RPBE ΔSCF on r2SCAN+rVV10 geometries gives a C atom (in CH3Ga; bonded to 3 H and Ga) of reacted GaMe3 (split into CH3Ga (on Ir) and 2 × CH3 (on Ir)) on (2×2)-O_fcc/Ir(111) at θ_O = 0.25 (adsorbed at an areal density of 0.98/nm²) (remark: its lab check passed, but had no case like this; other products may be lower) a C 1s binding energy (referenced to the Fermi level, calibrated to one measured line) of 283.80 eV.
r2SCAN predicts that Y_C in cubic diamond (carbon) (electrically neutral, paramagnetic with 1 unpaired e⁻) (remark: rough, as a distortion around the defect is nearly unstable) has a stretching force constant between yttrium and each of its 2 nearest carbon atoms of 25.1 eV/Å² and a spring constant for stretching between yttrium and the 3rd to 4th closest carbon atoms of 24.4 eV/Å².
r2SCAN predicts that an additional F atom in a-Ru50Ta50 (averaged over cells, 50% occupancy of the most stable site in equilibrium with ideal F2 gas) (remark: not checked against measurements; a learned potential made the glass) has a log10 gas pressure (bar, 25 °C) of -65.2, a log10 gas pressure (bar, 100 °C) of -50.4 and a log10 gas pressure (bar, 400 °C) of -24.1.
r2SCAN+rVV10 gives the AlCl3/RuAl(110) adsorption system with a bare substrate (molecular adsorption, coverage 1.00 nm⁻²) (remark: at best metastable, as a reacted form is lower in r2SCAN+rVV10) a deformation energy of the substrate of 0.23 eV, a molecular deformation energy on adsorption of 0.90 eV, a ΔE_int of the deformed adsorbate and slab of -3.71 eV, a ΔEc,nl on adsorption (nonlocal dispersion term) of -0.47 eV, a change in zero-point vibrational energy on adsorption of 0.01 eV and a highest harmonic vibrational frequency of the adsorbate of 471 cm-1.